Calculated properties

| crystal | space group | case | functional | remark | result |
|---|---|---|---|---|---|
| OH-covered 4H-SiC (0001) face (one OH per topmost silicon atom) | - | F atom (in F5W; bonded to W) of the adsorbed product of the step O-H* + WF6 → O-WF5* + HF, adsorption density 1.02 nm⁻² | HSE06 ΔSCF on r2SCAN+rVV10 geometries | not checked against measurements; an idealized termination; the product may have lower forms; less sure, as electrons probably drifted into a level that the hole pulls down | core-level F 1s binding-energy shift (relative to F bonded to W in gaseous WF6) -3.34 eV |
| pristine (001) facet of m-HfO2 | - | F atom (in C4F4; bonded to C; F-C 1.34 Å; one of 2 alike) of reacted hexafluorobutadiene (split into C4F4 (on Hf and O) and 2 × F (on Hf)), adsorption density 0.95 nm⁻² | r2SCAN ΔSCF on r2SCAN+rVV10 geometries | not checked against measurements; the surface is metastable, as it has a lower form; other products may be lower | core-level F 1s binding-energy shift (relative to F bonded to C in gaseous C4F6, a weighted mean over 6 such atoms) -1.57 eV; initial-state part of the F 1s shift (relative to F bonded to C in gaseous C4F6, a weighted mean over 6 such atoms) -0.16 eV; final-state (screening) part of the F 1s shift (relative to F bonded to C in gaseous C4F6, a weighted mean over 6 such atoms) -1.41 eV |
| clean bixbyite Y2O3(111) surface | - | F atom (in C5HF6O2; bonded to C, and to Y of the surface) of reacted hexafluoroacetylacetone (enol) (split into C5HF6O2 (on Y) and H (on O)), adsorption density 0.52 nm⁻² | HSE06 ΔSCF on r2SCAN+rVV10 geometries | not checked against measurements; other products may be lower | core-level F 1s binding-energy shift (relative to F bonded to C in gaseous Hhfac, a mean over 3 such atoms) -0.75 eV |
| bare InAs(110) | - | F atom (in F5W; bonded to W; F-W 1.89 Å) of the adsorbed product of the step WF6 → WF5* + F*, coverage 0.64 per nm² | PBEsol ΔSCF on r2SCAN+rVV10 geometries | not checked against measurements; the product may have lower forms; less sure, as electrons probably drifted into a level that the hole pulls down | core-level F 1s binding-energy shift (relative to F bonded to W in gaseous WF6) -4.28 eV |
| cadmium telluride (CdTe) | - | V_Cd-F_Te pair, charge -1, atom: F with 2 Cd at 2.21 to 2.22 Å, part of the defect | PBEsol ΔSCF on r2SCAN geometries | such values missed their lab check, which had only other elements | core-level F 1s binding-energy shift (relative to F on Te's site at charge +1) -0.48 eV |
| clean (010) face of orthorhombic NiSi (Pnma, shortest axis b) | - | F atom (bonded to C; one of 6 alike) of intact adsorbed hexafluorobutadiene, adsorption density 0.89 nm⁻² | PBEsol ΔSCF on r2SCAN+rVV10 geometries | not checked against measurements; the thin slab distorts; the surface is metastable, as it has a lower form; at best metastable, as a reacted form is lower | core-level F 1s binding-energy shift (relative to F bonded to C in gaseous C4F6, a mean over 6 such atoms, after adding the adsorbate-free surface's work function) -3.50 eV |
| bare bixbyite In2O3(111) | - | F atom (bonded to 3 In of the surface) of reacted WF6 (split into F5W (on In and O) and F (on In)), coverage 0.56 per nm² | HSE06 ΔSCF on r2SCAN+rVV10 geometries | not checked against measurements; other products may be lower | core-level F 1s binding-energy shift (relative to F bonded to W in gaseous WF6) -3.94 eV |
| bare hexagonal La2O3(0001) | - | F atom (bonded to C; one of 5 alike) of intact adsorbed hexafluoroacetylacetone (enol), coverage 0.83 per nm² | PBEsol ΔSCF on r2SCAN+rVV10 geometries | not checked against measurements; a little less sure, as it converged slowly | core-level F 1s binding-energy shift (relative to F bonded to C in gaseous Hhfac, a weighted mean over 6 such atoms) -1.82 eV |
| p(2×2) asymmetric-dimer reconstruction of clean Ge(100) | - | F atom (bonded to Ge of the surface; F-surface Ge 1.77 Å) of reacted SF4 (split into F2S (on Ge) and 2 × F (on Ge)), adsorption density 0.78 nm⁻² | r2SCAN ΔSCF on r2SCAN+rVV10 geometries | not checked against measurements; other products may be lower | core-level F 1s binding-energy shift (relative to F bonded to S in gaseous SF4, a mean over 4 such atoms) -5.44 eV; initial-state part of the F 1s shift (relative to F bonded to S in gaseous SF4, a mean over 4 such atoms) -2.73 eV; final-state (screening) part of the F 1s shift (relative to F bonded to S in gaseous SF4, a mean over 4 such atoms) -2.71 eV |
| bare Cu2O(111) surface | - | F atom (in C2F3O2; bonded to C; one of 3 alike) of reacted CF3COOH (split into C2F3O2 (on Cu) and H (on O)), adsorption density 0.81 nm⁻² | PBEsol ΔSCF on r2SCAN+rVV10 geometries | not checked against measurements; another termination may be more stable; the surface is metastable, as it has a lower form; includes a rearrangement of the slab; other products may be lower; less sure, as electrons probably drifted into a level that the hole pulls down | core-level F 1s binding-energy shift (relative to F bonded to C in gaseous CF3COOH) -1.72 eV |
| clean (111) surface of aluminum | - | F atom (bonded to Al of the surface; one of 2 alike) of reacted XeF2 (split into Xe (with no bond to the surface) and 2 × F (on Al)), adsorption density 0.91 nm⁻² | RPBE ΔSCF on r2SCAN+rVV10 geometries | not checked against measurements; other products may be lower | core-level F 1s binding-energy shift (relative to F bonded to Xe in gaseous XeF2, after adding the adsorbate-free surface's work function) -3.52 eV |
| rutile titania | - | Mg_Ti-F_O pair, charge -1, atom: F with 1 Mg at 2.01 Å, 2 Ti at 2.09 to 2.11 Å and 1 O at 2.59 Å, part of the defect | HSE06 ΔSCF on r2SCAN geometries | such values missed their lab check, which had only other elements | core-level F 1s binding-energy shift (relative to F on O's site at charge +1) -0.12 eV |
| gaseous phosphorus pentafluoride (PF5) | - | F atom (bonded to P; F-P 1.58 Å; one of 2 alike), free molecule | CCSD(T) with a fixed core hole on r2SCAN+rVV10 geometries | - | core-level F 1s binding-energy shift (relative to F bonded to H in gaseous HF) -0.08 eV |
| a-Al2O3 (7.2 OH/nm²) | - | F atom (in F5W; bonded to W) of the adsorbed product of the step O-H* + WF6 → O-WF5* + HF, adsorption density 0.90 nm⁻² | HSE06 ΔSCF on r2SCAN+rVV10 geometries | not checked against measurements; one small patch, and a learned potential made the glass; the surface is metastable, as it has a lower form; the product may have lower forms; less sure, as electrons probably drifted into a level that the hole pulls down | core-level F 1s binding-energy shift (relative to F bonded to W in gaseous WF6) -3.04 eV |
| (111) face of silicon whose topmost atoms each carry a single chlorine atom | - | F atom (in CF2; bonded to C; one of 2 alike) of reacted CF2 (turned into CClF2 (with Cl from the slab, on Si)), adsorption density 0.87 nm⁻² | HSE06 ΔSCF on r2SCAN+rVV10 geometries | not checked against measurements; other products may be lower | core-level F 1s binding-energy shift (relative to F bonded to C in gaseous CF2) -3.45 eV |
| amorphous SiO2 with 4.1 Si-CH3 groups/nm² | - | F atom (bonded to Si of the surface) of reacted hexafluorobutadiene (split into C5H3F5 (with CH3 from the slab, with no bond to the surface) and F (on Si)), adsorption density 0.69 nm⁻² | PBEsol ΔSCF on r2SCAN+rVV10 geometries | not checked against measurements; one small patch, and a learned potential made the glass; other products may be lower | core-level F 1s binding-energy shift (relative to F bonded to C in gaseous C4F6, F-C 1.35 Å) -1.43 eV |
| wurtzite GaN | P63mc | Be on Ga's site next to F on N's site, charge +1, atom: F with 3 Ga at 2.10 to 2.15 Å and 1 Be at 2.60 Å, part of the defect | r2SCAN ΔSCF | such values missed their lab check, which had only other elements | core-level F 1s binding-energy shift (relative to F on N's site at charge +2) -0.55 eV; initial-state part of the F 1s shift (relative to F on N's site at charge +2) -0.71 eV; final-state (screening) part of the F 1s shift (relative to F on N's site at charge +2) 0.16 eV |
| pristine (-111) facet of m-ZrO2 | - | F atom (bonded to Xe) of intact adsorbed XeF2, adsorption density 0.75 nm⁻² | HSE06 ΔSCF on r2SCAN+rVV10 geometries | not checked against measurements; at best metastable, as a reacted form is lower; less sure, as electrons probably drifted into a level that the hole pulls down | core-level F 1s binding-energy shift (relative to F bonded to Xe in gaseous XeF2) -0.75 eV |
| CaF2 | Fm-3m | Y on Ca's site next to interstitial F, charge 0, atom: F with 3 Ca at 2.26 to 2.41 Å, 1 Y at 2.28 Å and 1 F at 2.41 Å, 2.3 Å from the defect | PBEsol ΔSCF on r2SCAN geometries | such values missed their lab check, which had only other elements | core-level F 1s binding-energy shift (relative to the perfect crystal) 0.35 eV |
| bare wurtzite ZnO(10-10) | - | F atom (in ClF2; bonded to Cl) of reacted ClF3 (split into ClF2 (on O and Zn) and F (on Zn)), coverage 0.75 per nm² | r2SCAN ΔSCF on r2SCAN+rVV10 geometries | not checked against measurements; other products may be lower; less sure, as electrons probably drifted into a level that the hole pulls down | core-level F 1s binding-energy shift (relative to F bonded to Cl in gaseous ClF3, a mean over 3 such atoms) -2.86 eV; final-state (screening) part of the F 1s shift (relative to F bonded to Cl in gaseous ClF3, a mean over 3 such atoms) -2.50 eV |
| bare AlN(10-10) surface | - | F atom (bonded to Al of the surface; the lower in binding energy of 2 such; one of 2 alike) of reacted hexafluorobutadiene (split into 3 × F (on Al) and C4F3 (on Al and N)), adsorption density 1.08 nm⁻² | HSE06 ΔSCF on r2SCAN+rVV10 geometries | not checked against measurements; other products may be lower | core-level F 1s binding-energy shift (relative to F bonded to C in gaseous C4F6, a weighted mean over 6 such atoms) -5.61 eV |
| pristine C54 TiSi2(001) | - | F atom (bonded to C, and to Ti of the surface) of intact adsorbed hexafluoroacetylacetone (enol), adsorption density 0.64 nm⁻² | r2SCAN ΔSCF on r2SCAN+rVV10 geometries | not checked against measurements; the thin slab distorts; the surface is metastable, as it has a lower form | core-level F 1s binding-energy shift (relative to F bonded to C in gaseous Hhfac, a mean over 3 such atoms, after adding the adsorbate-free surface's work function) -2.37 eV; initial-state part of the F 1s shift (relative to F bonded to C in gaseous Hhfac, a mean over 3 such atoms, after adding the adsorbate-free surface's work function) 0.29 eV; final-state (screening) part of the F 1s shift (relative to F bonded to C in gaseous Hhfac, a mean over 3 such atoms, after adding the adsorbate-free surface's work function) -2.66 eV |
| clean (111) surface of palladium | - | F atom (bonded to 3 Pd of the surface) of reacted NF3 (split into F2N (on Pd) and F (on Pd)), adsorption density 0.95 nm⁻² | r2SCAN ΔSCF on r2SCAN+rVV10 geometries | not checked against measurements; other products may be lower | core-level F 1s binding-energy shift (relative to F bonded to N in gaseous NF3, after adding the adsorbate-free surface's work function) -7.51 eV; initial-state part of the F 1s shift (relative to F bonded to N in gaseous NF3, after adding the adsorbate-free surface's work function) -3.05 eV; final-state (screening) part of the F 1s shift (relative to F bonded to N in gaseous NF3, after adding the adsorbate-free surface's work function) -4.46 eV |
| bare TiN(100) | - | F atom (bonded to Ti of the surface; one of 2 alike) of the adsorbed product of the step WF5* → WF4* + F* (earlier: WF6 dissociates at its bond to F), coverage 0.86 per nm² | r2SCAN ΔSCF on r2SCAN+rVV10 geometries | not checked against measurements; the product may have lower forms | core-level F 1s binding-energy shift (relative to F bonded to W in gaseous WF6, after adding the adsorbate-free surface's work function) -6.73 eV; initial-state part of the F 1s shift (relative to F bonded to W in gaseous WF6, after adding the adsorbate-free surface's work function) -4.09 eV; final-state (screening) part of the F 1s shift (relative to F bonded to W in gaseous WF6, after adding the adsorbate-free surface's work function) -2.64 eV |
| Ru(0001)-p(2×2)-O (θ = 1/4, hcp sites) | - | F atom (bonded to 3 Ru of the surface) of reacted SF4 (split into F3S (on Ru) and F (on Ru)), adsorption density 0.99 nm⁻² | r2SCAN ΔSCF on r2SCAN+rVV10 geometries | not checked against measurements; other products may be lower | core-level F 1s binding-energy shift (relative to F bonded to S in gaseous SF4, a mean over 4 such atoms, after adding the adsorbate-free surface's work function) -5.70 eV; initial-state part of the F 1s shift (relative to F bonded to S in gaseous SF4, a mean over 4 such atoms, after adding the adsorbate-free surface's work function) -1.52 eV; final-state (screening) part of the F 1s shift (relative to F bonded to S in gaseous SF4, a mean over 4 such atoms, after adding the adsorbate-free surface's work function) -4.18 eV |
| bare Pt(111) | - | F atom (in F5W; bonded to W; F-W 1.86 Å; one of 4 alike) of the adsorbed product of the step WF6 → WF5* + F*, coverage 0.94 per nm² | PBEsol ΔSCF on r2SCAN+rVV10 geometries | not checked against measurements; the program warned about the relaxation's electronic state; the product may have lower forms | core-level F 1s binding-energy shift (relative to F bonded to W in gaseous WF6, after adding the adsorbate-free surface's work function) -3.46 eV |
| rutile GeO2 | P42/mnm | F on O's site next to Ga on Ge's site, charge 0, atom: F with 2 Ge at 1.98 to 2.03 Å, 1 Ga at 2.07 Å and 1 O at 2.46 Å, part of the defect | PBEsol ΔSCF on r2SCAN geometries | such values missed their lab check, which had only other elements | core-level F 1s binding-energy shift (relative to F on O's site at charge +1) -0.51 eV |